Calculations on a neutral S vacancy in Ga4Te2SeS (P3m1) (32-atom cell) with PBE+D3(BJ) yield a mean outward shift of the defect site's first shell of neighbours of 0.434 Å and a largest shift of a host atom of 0.798 Å. With PBE+D3(BJ), we obtain for a neutral vacant O site (VO) (next to 1 As and 1 Si) in As2Si3O9 (P6_3/m) (28-atom supercell) a mean outward shift of the defect site's first shell of neighbours of -0.309 Å and a largest shift of a host atom of 0.403 Å. Calculations on a neutral vacant O site (VO) (site 6 of 6) in magnesium cadmium zinc oxide (Mg3CdZn2O6) (P1) (24-atom supercell) with PBEsol yield a mean outward shift of the defect site's first shell of neighbours of -0.060 Å and a largest shift of a host atom of 0.706 Å. Calculations on a neutral vacant In site (VIn) in indium gallium aluminum antimonide (InGaAlSb3) (P3m1) (24-atom supercell) with PBEsol yield a mean outward shift of the defect site's first shell of neighbours of -0.464 Å and a largest shift of a host atom of 0.502 Å. With LDA, we obtain for a neutral vacant N site (VN) in zirconium titanium nitride (ZrTiN) (Pmn2_1) (24-atom supercell) a mean outward shift of the defect site's first shell of neighbours of 0.042 Å and a largest shift of a host atom of 0.100 Å. Calculations on a neutral vacant In site (VIn) (8-fold site) in In5Bi intermetallic (R-3m) (24-atom supercell) with PBE yield a mean outward shift of the defect site's first shell of neighbours of -0.304 Å and a largest shift of a host atom of 0.475 Å. With r2SCAN+rVV10, we obtain for a neutral vacant B site (VB) in BP (boron phosphide) (P6_3/mmc) (48-atom supercell) a mean outward shift of the defect site's first shell of neighbours of -0.063 Å and a largest shift of a host atom of 0.063 Å. With PBE, we obtain for a neutral vacant Si site (VSi) in ordered Si0.5Ge0.5 (P3m1) (36-atom supercell) a mean outward shift of the defect site's first shell of neighbours of -0.164 Å and a largest shift of a host atom of 0.257 Å. Calculations on a neutral vacant Ta site (VTa) in MgTa2O6 (magnesium tantalate) (Pmn2_1) (36-atom supercell) with PBEsol yield a mean outward shift of the defect site's first shell of neighbours of 0.174 Å and a largest shift of a host atom of 0.689 Å. Calculations on a neutral Cu vacancy (site 1 of 2) in PdCu2O4 (C2/c) (28-atom cell) with PBEsol yield a mean outward shift of the defect site's first shell of neighbours of 0.142 Å and a largest shift of a host atom of 0.189 Å. Calculations on a neutral Nb vacancy in TaNbC (C2/m) (under +1.5% of biaxial strain in the (11-20) plane, 24-atom cell) with PBE yield a mean outward shift of the defect site's first shell of neighbours of 0.064 Å and a largest shift of a host atom of 0.098 Å. With LDA, we obtain for neutral antisite Ga on the Zn sublattice (GaZn) in InGaZnO4 (IGZO) (R3m) (28-atom supercell) a mean outward shift of the defect site's first shell of neighbours of -0.088 Å and a largest shift of a host atom of 0.093 Å. With r2SCAN, we obtain for a neutral vacant Ga site (VGa) (site 5 of 5) in Ga5P3AsSb (Cm) (30-atom supercell) a mean outward shift of the defect site's first shell of neighbours of -0.515 Å and a largest shift of a host atom of 2.113 Å. With r2SCAN, we obtain for a neutral vacant Se site (VSe) (site 2 of 3) in Cd5ZnS3Se3 (P3m1) (48-atom supercell) a mean outward shift of the defect site's first shell of neighbours of -0.463 Å and a largest shift of a host atom of 0.781 Å. Calculations on a neutral Zr-on-Mo antisite in ZrMoN2 (P-6m2) (36-atom cell) with PBEsol yield a mean outward shift of the defect site's first shell of neighbours of 0.070 Å and a largest shift of a host atom of 0.071 Å. Calculations on neutral antisite Si on the Sn sublattice (SiSn) in Si3Ge2Sn (P3m1) (24-atom supercell) with PBEsol yield a mean outward shift of the defect site's first shell of neighbours of -0.158 Å and a largest shift of a host atom of 0.194 Å. Calculations on a neutral vacant S site (VS) (site 2 of 4) in niobium molybdenum sulfide (NbMo3S8) (Pmm2) (24-atom supercell) with r2SCAN+D3(BJ) yield a mean outward shift of the defect site's first shell of neighbours of -0.019 Å and a largest shift of a host atom of 0.054 Å. Calculations on neutral antisite In on the Al sublattice (InAl) (site 2 of 3) in ordered In0.5Al1.5O3 (R3) (40-atom supercell) with PBEsol yield a mean outward shift of the defect site's first shell of neighbours of 0.149 Å and a largest shift of a host atom of 0.206 Å. With PBEsol, we obtain for a neutral vacant Zn site (VZn) in MnZn intermetallic (Pm-3m) (32-atom supercell) a mean outward shift of the defect site's first shell of neighbours of -0.093 Å and a largest shift of a host atom of 0.093 Å. With PBE+D3(BJ), we obtain for a neutral vacant Se site (VSe) in ordered GaTe0.5Se0.5 (P-6m2) (32-atom supercell) a mean outward shift of the defect site's first shell of neighbours of -0.119 Å and a largest shift of a host atom of 0.449 Å. With PBEsol, we obtain for a neutral vacant Pb site (VPb) in Sn2PbSeTe2 (P3m1) (24-atom supercell) a mean outward shift of the defect site's first shell of neighbours of 0.052 Å and a largest shift of a host atom of 0.218 Å. With PBE, we obtain for a neutral N vacancy in Hf3CN2 (I4/mmm) (30-atom cell) a mean outward shift of the defect site's first shell of neighbours of 0.060 Å and a largest shift of a host atom of 0.077 Å. Calculations on a neutral vacant As site (VAs) in In3P2As (I-4m2) (30-atom supercell) with PBEsol yield a mean outward shift of the defect site's first shell of neighbours of -0.364 Å and a largest shift of a host atom of 0.439 Å. With PBE, we obtain for neutral antisite Ga on the Al sublattice (GaAl) (site 1 of 3) in ordered Ga0.5Al1.5O3 (R3) (40-atom supercell) a mean outward shift of the defect site's first shell of neighbours of 0.058 Å and a largest shift of a host atom of 0.074 Å.